First-principles data

optB88-vdW predicts that a neutral F vacancy in CaF2 (space group Fm-3m) (24-atom cell) has a total spin magnetic moment of the cell of 1 Bohr magnetons and a highest spin magnetic moment among all atomic sites of 0.147 Bohr magnetons.
PBE gives Au_Ni in rhombohedral nickel oxide (NiO) (space group R-3m) (-3% biaxial strain in the (0001) plane, 1/14 doping) a total spin magnetic moment of the cell of 1.001 Bohr magnetons and a highest spin magnetic moment among all atomic sites of 1.340 Bohr magnetons.
r2SCAN predicts that Te_I (next to 6 Na) in cubic ordered K0.25Na0.75I (space group Pm-3m) (1 out of 16) has a total spin magnetic moment of the cell of 0.996 Bohr magnetons and a highest spin magnetic moment among all atomic sites of 0.416 Bohr magnetons.
PBE predicts that Si_As (site 5 of 6) in monoclinic Ga2AlAs3 (space group Pm) (1 out of 12) (remark: doubtful) has a total spin magnetic moment of the cell of 0.228 Bohr magnetons and a highest spin magnetic moment among all atomic sites of 0.021 Bohr magnetons.
PBEsol predicts that N substituting for O (next to 3 Mg and 1 Zn) in MgZnO2 (space group P3m1) (under +0.8% of biaxial strain in the (0001) plane, 16.7% N) has a total spin magnetic moment of the cell of 1 Bohr magnetons and a highest spin magnetic moment among all atomic sites of 0.233 Bohr magnetons.
PBEsol predicts that V_Cd^0 in monoclinic ordered Mg0.25Cd0.25Zn0.5O (space group Pm) (simulation box of 32 atoms) has a total spin magnetic moment of the cell of 1.994 Bohr magnetons and a highest spin magnetic moment among all atomic sites of 0.293 Bohr magnetons.
r2SCAN gives V_In^0 (next to 1 As and 3 Sb) in monoclinic ordered In0.6Ga0.4As0.6Sb0.4 (space group Cm) (simulation box of 30 atoms) (remark: doubtful) a total spin magnetic moment of the cell of 1.039 Bohr magnetons.
RPBE gives Si substituting for P in Na3AlP2 (space group C2/c) (1 in 8) a total spin magnetic moment of the cell of 1 Bohr magnetons and a highest spin magnetic moment among all atomic sites of 0.176 Bohr magnetons.
LDA predicts that Ge_Ga in trigonal GaAl2P3 (space group P3m1) (x_Ge = 25%) (remark: doubtful) has a total spin magnetic moment of the cell of 0.001 Bohr magnetons and a highest spin magnetic moment among all atomic sites of 0.000 Bohr magnetons.
TPSS gives Pb_Al (site 3 of 4) in kyanite (Al2SiO5) (1 out of 8) (remark: doubtful: the moment doesn't fit the electron count, so bands are partly filled on this k-mesh) a total spin magnetic moment of the cell of 0.500 Bohr magnetons and a highest spin magnetic moment among all atomic sites of 0.159 Bohr magnetons.
LDA predicts that S_i^0 in cubic ordered Na0.5Li1.5S (space group Fd-3m) (simulation box of 24 atoms) (remark: doubtful: the moment doesn't fit the electron count, so bands are partly filled on this k-mesh) has a total spin magnetic moment of the cell of 1.437 Bohr magnetons and a highest spin magnetic moment among all atomic sites of 0.261 Bohr magnetons.
r2SCAN gives In_Si in a sheet of ordered Ge0.5Si0.5CrSe3 (1 out of 4) a total spin magnetic moment of the cell of 23 Bohr magnetons and a highest spin magnetic moment among all atomic sites of 2.959 Bohr magnetons.
r2SCAN predicts that P substituting for Se in Sn2SeO3 (space group R-3m) (1 in 4) has a total spin magnetic moment of the cell of 0.999 Bohr magnetons and a highest spin magnetic moment among all atomic sites of 0.334 Bohr magnetons.
PBEsol gives Cd substituting for In (site 2 of 2) in In2GaP3 (space group P3m1) (1 in 8) (remark: doubtful) a total spin magnetic moment of the cell of 0.144 Bohr magnetons and a highest spin magnetic moment among all atomic sites of 0.013 Bohr magnetons.
PBEsol gives a neutral Al-on-As antisite in Al2AsSb (space group P3m1) (36-atom cell) (remark: doubtful: the moment doesn't fit the electron count, so bands are partly filled on this k-mesh) a total spin magnetic moment of the cell of 1.069 Bohr magnetons and a highest spin magnetic moment among all atomic sites of 0.068 Bohr magnetons.
PBEsol predicts that a neutral N vacancy (next to 1 In and 3 Y) in Y3Al2InN6 (space group P31m) (36-atom cell) (remark: doubtful: the moment doesn't fit the electron count, so bands are partly filled on this k-mesh) has a total spin magnetic moment of the cell of 0.860 Bohr magnetons and a highest spin magnetic moment among all atomic sites of 0.067 Bohr magnetons.
revTPSS predicts that Ag_Cd in rhombohedral CdAl2SO3 (space group R-3m) (1 out of 4) has a total spin magnetic moment of the cell of 0.906 Bohr magnetons and a highest spin magnetic moment among all atomic sites of 0.211 Bohr magnetons.
PBEsol+D3 gives N_O (next to 4 Al) in monoclinic Al4SiO8 (space group C2/m) (x_N = 6.25%) a total spin magnetic moment of the cell of 1 Bohr magnetons and a highest spin magnetic moment among all atomic sites of 0.239 Bohr magnetons.
PBEsol predicts that V_W^0 (site 3 of 3) in tetragonal ordered W0.75Mo0.25O3 (space group P4) (simulation box of 32 atoms) (remark: doubtful) has a total spin magnetic moment of the cell of 1.993 Bohr magnetons.
LAK gives Fe substituting for Ti (site 1 of 2) in BaSrTi2O6 (space group Cm) (1 in 6) a total spin magnetic moment of the cell of 4 Bohr magnetons and a highest spin magnetic moment among all atomic sites of 3.476 Bohr magnetons.
r2SCAN predicts that N_O in trigonal titanium dioxide (TiO2) (space group P3_121) (1 out of 18) has a total spin magnetic moment of the cell of 1 Bohr magnetons and a highest spin magnetic moment among all atomic sites of 0.610 Bohr magnetons.
mBJ gives Sb_Mg (site 3 of 3) in monoclinic Mg6ZnO7 (space group C2/m) (1 out of 18) a total spin magnetic moment of the cell of 1 Bohr magnetons and a highest spin magnetic moment among all atomic sites of 0.257 Bohr magnetons.
LDA predicts that Bi_S^0 (next to 3 Bi, 2 In and 1 Sb) in a sheet of Bi2InSbS2Te4 (simulation box of 20 atoms) (remark: doubtful) has a total spin magnetic moment of the cell of 0.010 Bohr magnetons and a highest spin magnetic moment among all atomic sites of 0.001 Bohr magnetons.
PBE gives V_Ge^0 (next to 4 Si) in monoclinic ordered Sn0.1Ge0.2Si0.7 (space group Cm) (simulation box of 30 atoms) (remark: doubtful) a total spin magnetic moment of the cell of 0.163 Bohr magnetons and a highest spin magnetic moment among all atomic sites of 0.020 Bohr magnetons.
HSE06 predicts that As_In^0 in cubic ordered InSb0.75As0.25 (space group P-43m) (simulation box of 32 atoms) has a total spin magnetic moment of the cell of 0.000 Bohr magnetons and a highest spin magnetic moment among all atomic sites of 0.000 Bohr magnetons.
r2SCAN+D4 predicts that V_C^0 in tetragonal silicon carbide (SiC) (space group I-4m2) (biaxially strained by +1% in the (001) plane, cell of 32 atoms) has a total spin magnetic moment of the cell of 2 Bohr magnetons and a highest spin magnetic moment among all atomic sites of 0.127 Bohr magnetons.
PBE predicts that Li_i^0 in orthorhombic B4NP3 (space group Pmm2) (simulation box of 32 atoms) (remark: doubtful) has a total spin magnetic moment of the cell of 0.179 Bohr magnetons and a highest spin magnetic moment among all atomic sites of 0.005 Bohr magnetons.
RPBE predicts that Bi_Si (site 1 of 2) in tetragonal ordered Hf0.5Zr0.5SiO4 (space group I-4m2) (1 out of 6) has a total spin magnetic moment of the cell of 1 Bohr magnetons and a highest spin magnetic moment among all atomic sites of 0.288 Bohr magnetons.
PBE predicts that Ti substituting for Nb in LaNbO4 (space group I41/a) (1 in 4) has a total spin magnetic moment of the cell of 1 Bohr magnetons and a highest spin magnetic moment among all atomic sites of 0.137 Bohr magnetons.
TPSS predicts that Li_i^0 in triclinic ordered Zr0.25Ti0.75O2 (space group P1) (simulation box of 24 atoms) has a total spin magnetic moment of the cell of 1 Bohr magnetons and a highest spin magnetic moment among all atomic sites of 0.287 Bohr magnetons.
LDA gives a neutral Al vacancy (site 2 of 2) in LuGaAl2O6 (space group R3) (40-atom cell) a total spin magnetic moment of the cell of 3.001 Bohr magnetons and a highest spin magnetic moment among all atomic sites of 0.354 Bohr magnetons.
PBEsol gives V_O^0 in trigonal Na2NiO2 (space group P-3m1) (simulation box of 35 atoms) (remark: doubtful: the moment doesn't fit the electron count, so bands are partly filled on this k-mesh) a total spin magnetic moment of the cell of 9.225 Bohr magnetons and a highest spin magnetic moment among all atomic sites of 1.393 Bohr magnetons.